Calculated properties

Calculations on CuFe₂Ni₉ (space group P4/mmm) with EAM (force field) (remark: without LO-TO splitting) yield a top optical phonon of 312 cm⁻¹. Calculations on Ni₃Ta (space group P6₃/mmc) with DFT-PBEsol yield a density of states within about 0.2 eV of the Fermi level of 0.509 states/eV per atom, a shear modulus (Hill average) of 105.5 GPa, a Young's modulus (Hill average) of 277.0 GPa, an elastic constant C11 of 429.1 GPa, an elastic constant C12 of 171.7 GPa and an elastic constant C13 of 148.6 GPa.